{"formula": "rhombohedral Sr4Hf3Si(BO3)8", "sg": "#148", "xc": "DFT (r2SCAN)", "electronic permittivity": 3.09, "lowest optical vibration at Γ [cm⁻¹]": 31, "highest vibration at Γ, with the longitudinal shift [cm⁻¹]": 1420}
{"formula": "orthorhombic Mg5WC4", "sg": "#59", "xc": "r²SCANh", "electronic permittivity": 7.46, "lowest optical vibration at Γ [cm⁻¹]": 124, "highest vibration at Γ, with the longitudinal shift [cm⁻¹]": 849}
{"formula": "rhombohedral PZT 75/25", "sg": "#160", "xc": "hybrid DFT (HSE06)", "electronic permittivity": 5.25, "lowest optical vibration at Γ [cm⁻¹]": 23, "highest vibration at Γ, with the longitudinal shift [cm⁻¹]": 784}
{"formula": "SrLaZrTaO4N2", "sg": "Pc", "xc": "hybrid DFT (HSE06)", "electronic permittivity": 5.57, "lowest optical vibration at Γ [cm⁻¹]": 59, "highest vibration at Γ, with the longitudinal shift [cm⁻¹]": 965}
{"formula": "rhombohedral bismuth ferrite", "xc": "HSE06, on the structure from r²SCAN+U+rVV10", "electronic permittivity": 6.43}
{"formula": "hexagonal magnesium telluride", "sg": "#181", "xc": "DFT (r2SCAN)", "electronic permittivity": 6.32}
{"formula": "orthorhombic sodium niobate", "sg": "#26", "xc": "DFT (r2SCAN)", "electronic permittivity": 4.91, "lowest optical vibration at Γ [cm⁻¹]": 62, "highest vibration at Γ, with the longitudinal shift [cm⁻¹]": 917, "mean frequency of the polar vibrations [cm⁻¹]": 76}
{"formula": "LiCaCuSiS4", "sg": "P31", "xc": "DFT (r2SCAN)", "electronic permittivity": 5.14, "lowest optical vibration at Γ [cm⁻¹]": 45, "highest vibration at Γ, with the longitudinal shift [cm⁻¹]": 565}
{"formula": "triclinic KCN3", "sg": "#1", "xc": "hybrid DFT (HSE06)", "electronic permittivity": 2.31, "lowest optical vibration at Γ [cm⁻¹]": 55, "highest vibration at Γ, with the longitudinal shift [cm⁻¹]": 2269}
{"formula": "delafossite LuAgO2", "sg": "R-3m", "xc": "r²SCANh", "electronic permittivity": 4.51, "lowest optical vibration at Γ [cm⁻¹]": 76, "highest vibration at Γ, with the longitudinal shift [cm⁻¹]": 650}
{"formula": "AlCrV2O8", "sg": "C2/m", "xc": "HSE06, on the structure from r²SCAN+U", "electronic permittivity": 4.15}
{"formula": "rhombohedral LiRuO3", "sg": "#161", "xc": "HSE06, on the structure from r²SCAN", "electronic permittivity": 11.72}
{"formula": "gamma′-vanadium pentoxide", "xc": "r²SCAN+U", "electronic permittivity": 4.94, "lowest optical vibration [cm⁻¹]": 55, "highest vibration at Γ, with the longitudinal shift [cm⁻¹]": 1084, "largest principal refractive index": 2.48, "largest principal Born charge of V [e]": 8.45, "lab value": "V2O5 (Pmmn): electronic permittivity 4"}
{"formula": "Zn2Ge2AsP3", "sg": "C2", "xc": "r²SCANh", "electronic permittivity": 10.24, "lowest optical vibration at Γ [cm⁻¹]": 94, "highest vibration at Γ, with the longitudinal shift [cm⁻¹]": 403}
{"formula": "orthorhombic yttrium tungstate", "sg": "#32", "xc": "r²SCAN0", "electronic permittivity": 2.88}
{"formula": "orthorhombic ferric titanate", "sg": "#36", "xc": "HSE06, on the structure from r²SCAN+U", "electronic permittivity": 5.16}
{"formula": "monoclinic Ga2AlV3O12", "sg": "#12", "xc": "r²SCAN+U", "electronic permittivity": 4.94, "lowest optical vibration at Γ [cm⁻¹]": 113, "highest vibration at Γ, with the longitudinal shift [cm⁻¹]": 1064, "lowest polar vibration [cm⁻¹]": 153, "static birefringence": 3.34}
{"formula": "tialite (aluminum titanate)", "xc": "DFT (r2SCAN)", "electronic permittivity": 3.85, "lowest optical vibration at Γ [cm⁻¹]": 167, "highest vibration at Γ, with the longitudinal shift [cm⁻¹]": 957, "lowest polar vibration [cm⁻¹]": 167, "static birefringence": 1.89}
{"formula": "rhombohedral GeBO3", "sg": "#148", "xc": "hybrid DFT (HSE06)", "electronic permittivity": 3.90, "lowest optical vibration at Γ [cm⁻¹]": 53, "highest vibration at Γ, with the longitudinal shift [cm⁻¹]": 1407}
{"formula": "triclinic Ca2Zr7O16", "sg": "#2", "xc": "DFT (r2SCAN)", "electronic permittivity": 4.56, "lowest optical vibration at Γ [cm⁻¹]": 110, "highest vibration at Γ, with the longitudinal shift [cm⁻¹]": 752, "mean frequency of the polar vibrations [cm⁻¹]": 213}
{"formula": "triclinic Tl2Hg4AlBr3Cl6", "sg": "#2", "xc": "HSEsol", "electronic permittivity": 3.62, "lowest optical vibration at Γ [cm⁻¹]": 9, "highest vibration at Γ, with the longitudinal shift [cm⁻¹]": 534}
{"formula": "orthorhombic HfTeO4", "sg": "#29", "xc": "DFT (r2SCAN)", "electronic permittivity": 4.86}
{"formula": "tetragonal Cu(BF4)F", "sg": "#85", "xc": "HSE06, on the structure from r²SCAN+U+rVV10", "electronic permittivity": 2.14}
{"formula": "LiN3", "sg": "C2/m", "xc": "r²SCANh", "electronic permittivity": 2.73, "lowest optical vibration at Γ [cm⁻¹]": 114, "highest vibration at Γ, with the longitudinal shift [cm⁻¹]": 2339}